Simulation summary

Calculations on magnesium and tantalum co-doped AlN, rocksalt phase, at 4.17% and 2.08% of the cation sites, respectively (fully relaxed Al45Mg2TaN48 supercell, one special quasi-random structure) with r2SCAN+rVV10 (remark: this method missed its lab check) yield an energy relative to the wurtzite-type (B4) structure of 265.7 meV per formula unit.

Calculations on lutetium-doped GaN, hexagonal BN-like polymorph with planarity enforced, 50% cation-site doping (fully relaxed Ga24Lu24N48 supercell, one special quasi-random structure) with HSE06 on r2SCAN+rVV10 geometries (remark: not checked against measurements) yield an energy relative to the wurtzite-type (B4) structure of 138.2 meV per formula unit.

With DFT (LDA), we obtain for zinc-blende-type AlN alloyed with Mg and V at cation fractions of 33.3% and 16.7%, respectively (fully relaxed Al24Mg16V8N48 supercell, one special quasi-random structure) (remark: not checked against measurements) an energy relative to the wurtzite-type (B4) structure of 43.9 meV per formula unit.

Calculations on layered hexagonal (held flat) AlN with Gd on 41.7% of the cation sites (stress-free, one quasi-random Al28Gd20N48 cell) with DFT-PBEsol (remark: not checked against measurements) yield an energy relative to the wurtzite-type (B4) structure of 166.0 meV per formula unit.

Calculations on lutetium-doped Al0.67Sc0.33N, hexagonal BN-like polymorph with planarity enforced, 4.17% cation-site doping (fully relaxed Al30Sc16Lu2N48 supercell, one special quasi-random structure) with HSE06 on r2SCAN+rVV10 geometries (remark: not checked against measurements) yield an energy relative to the wurtzite-type (B4) structure of 76.6 meV per formula unit.

Calculations on zinc blende AlN with Mg on 16.7% of the cation sites and V on 8.33% of the cation sites (stress-free, one quasi-random Al36Mg8V4N48 cell) with DFT-r2SCAN (remark: not checked against measurements; a structure has almost no gap, so the k-mesh may be too coarse) yield an energy relative to the wurtzite-type (B4) structure of 108.4 meV per formula unit.

Calculations on layered hexagonal (held flat) GaN with Er on 4.17% of the cation sites (stress-free, one quasi-random Ga46Er2N48 cell) with DFT-PBEsol (remark: not checked against measurements) yield an energy relative to the wurtzite-type (B4) structure of 432.2 meV per formula unit.

Calculations on lutetium-doped GaN, hexagonal BN-like polymorph with planarity enforced, 25% cation-site doping (fully relaxed Ga36Lu12N48 supercell, one special quasi-random structure) with r2SCAN+rVV10 (remark: not checked against measurements) yield an energy relative to the wurtzite-type (B4) structure of 297.6 meV per formula unit.